Task: estimate the r2SCAN+rVV10 with HSE06 band edges result for As substituting for S (As_S) in DyCsS₄ [P4/nbm] (in the growth environment that most promotes this defect).
Answer: formation energy with Fermi level at valence band top (charge 0) 2.61 eV and formation energy with Fermi level at valence band top (charge -1) 3.22 eV

Task: estimate the r2SCAN+rVV10 with HSE06 band edges result for F substituting for Se (F_Se) in 3R-MoSeS [R3m].
Answer: zero phonon line (electron capture at charge +1) 0.72 eV, relaxation energy (electron capture at charge +1) 0.23 eV, mean phonon energy (electron capture at charge +1) 21 meV, lower bound on the Huang Rhys factor (electron capture at charge +1) 10.9, classical barrier to nonradiative capture (electron capture at charge +1) 0.25 eV and emission peak if radiative (electron capture at charge +1) 0.49 eV

Q: What does DD-RSH-CAM give for S substituting for O (S_O) in CaP₂O₆ [Cc] (Wyckoff site 4a, x = 0.32, y = 0.4, z = 0.37)?
A: The transition level above valence band (+2/0) is 3.26 eV and the transition level below conduction band (+2/0) is 7.24 eV.

Q: What does HSE06 give for a complex of F substituting for O and B substituting for Si (F_O–B_Si) in zircon-type HfSiO₄?
A: The binding energy (positive if they attract) (Fermi level at the valence band's top) is 0.27 eV, the binding energy (positive if they attract) (Fermi level at mid-gap) is 1.70 eV and the binding energy (positive if they attract) (between neutral defects) is 6.76 eV.

Q: What does r2SCAN give for the (111) surface of PtHg2 [P4/mmm] (ending in PtHg2 over PtHg2)?
A: The work function is 4.50 eV.

Q: What does r2SCAN+rVV10 give for the (001) surface plane of Sb₂Te₃ [C2/m] (terminated by 2 Te over Sb)?
A: The tensile surface stress averaged over directions is 0.2 N/m.

Task: estimate the r2SCAN with HSE06 band edges result for O vacancy in GaVO4 [C2/m] (site 4i at 0.14 0 1.0).
Answer: emission width at 300 K (hole capture at charge +1) 0.58 eV

Q: What does r2SCAN+rVV10 with HSE06 band edges give for N substituting for S (N_S) in Sr₄Se₃S [R-3m] (in the growth environment that most promotes this defect)?
A: The formation energy with Fermi level in mid gap is 1.37 eV.

Task: estimate the r2SCAN+rVV10 result for Sb₂S₃ [P2₁/c].
Answer: theoretical layer band gap 2.19 eV, theoretical layer least direct gap 2.24 eV and theoretical layer band gap with spin-orbit coupling 2.16 eV

Q: What does PBE0 give for a complex of In substituting for Hf and C substituting for O (In_Hf–C_O) in monoclinic HfO₂?
A: The transition level above valence band (0/-3) is 3.66 eV.

Q: What does r2SCAN with HSE06 band edges give for a Si vacancy (V_Si) in olivine-type Mg₂SiS₄ (in the growth environment that most promotes this defect) (remark: further charges may be stable)?
A: The formation energy with Fermi level at valence band top (charge -3) is 9.94 eV and the formation energy with Fermi level at valence band top (charge -4) is 13.07 eV.

Task: estimate the r2SCAN+rVV10 with HSE06 band edges result for Cd vacancy in wurtzite CdSe [P63mc] (in the growth that favours it most) (remark: further charges may be stable).
Answer: formation energy with Fermi level in mid gap 1.80 eV

Q: What does HSE06 give for the (010) surface plane of SnLa₂O₂S₃ [Pnma] (terminated by a half-occupied layer of SnS over S, from the bulk band edges)?
A: The ionization energy is 6.34 eV.

Q: What does HSE06 give for H at an interstitial site (Hᵢ) in PrNaTe₂ [Fd-3m] (remark: 4f levels left out)?
A: The transition level above valence band (+1/-1) is 0.88 eV and the transition level below conduction band (+1/-1) is 0.75 eV.

Q: What does r2SCAN with HSE06 band edges give for Li substituting for Sr (Li_Sr) in Ca₂SrO₃ [P-3m1] (in the growth environment that most promotes this defect) (remark: further charges may be stable)?
A: The formation energy with Fermi level at valence band top (charge +1) is 1.59 eV, the formation energy with Fermi level at valence band top (charge 0) is 1.35 eV and the formation energy with Fermi level at valence band top (charge -1) is 2.27 eV.

Q: What does r2SCAN give for the (201) surface plane of CrNb₂B₂ [P4/mbm] (terminated by B over Nb)?
A: The outer atoms move out from slab middle (B) is -0.11 Å.

Task: estimate the r2SCAN result for the (100) surface of Fe3PdN [Pm-3m] (ending in FePd over Fe2N).
Answer: work function 4.61 eV

Task: estimate the r2SCAN result for a complex of a Si vacancy and antisite O on the N sublattice (V_Si–O_N) in sinoite (Si₂N₂O) (remark: O_N–v_Si(-3) may not be converged; O_N–v_Si can rearrange into a lower defect).
Answer: transition level above valence band (-2/-3) 2.80 eV

Q: What does r2SCAN with HSE06 band edges give for antisite Au on the Ba sublattice (Au_Ba) in AuBaSF [Cmme] (in the growth environment that most promotes this defect) (remark: further charges may be stable)?
A: The formation energy with Fermi level in mid gap is 1.12 eV.

Q: What does r2SCAN give for the (10-11) surface plane of Al₉Mg₂La [R-3m] (terminated by a half-occupied layer of La over Al)?
A: The surface energy is 0.95 J/m2.

Task: estimate the r2SCAN with HSE06 band edges result for interstitial S in KSnPS4 [P21/c] (in the growth that favours it most) (remark: further charges may be stable).
Answer: formation energy with Fermi level in mid gap 0.68 eV

Task: estimate the r2SCAN result for the (001) surface plane of RbSbBrF₃ [P-1] (terminated by Br over Sb).
Answer: surface energy 0.16 J/m2

Task: estimate the r2SCAN result for the (10-10) surface plane of Pb₃NiLa₅ [P6₃/mcm] (terminated by Pb over La).
Answer: work function 3.77 eV

Experimentally, Cu2O (cuprite, Pn-3m) has an electron affinity of 3.1 eV (300 K, approximate).
Q: What does r2SCAN give for the (111) surface plane of cuprite (Cu₂O) (terminated by O over 4 Cu, from the bulk band edges)?
A: The electron affinity is 4.08 eV.